First-principles data

DFT-PBE gives B2 IrAl (remark: without LO-TO splitting) an ω_max(Γ) of 278 cm^-1.

MACE-MPA-0 (machine-learned potential) gives Nb6CN2 [P-3m1] (remark: without LO-TO splitting) an ω_max(Γ) of 593 cm^-1.

DFT (LDA) gives monoclinic In2Ga3Al3N8 [Pm, no. 6] (ε_biax = -0.5% in the (100) plane) an electron effective mass of 0.20 mₑ.

vdW-DF2 predicts that monoclinic ordered In0.5Ga1.5O3 [Cm, no. 8] ([100] axis strained uniaxially by -1%) has an average volume per atom of 12.7 Å³ per atom.